crystal  space group  method  total magnetic moment per atom [μ_B/atom]
Ca₃CrN₃  R3̄  DFT-r2SCAN  0.0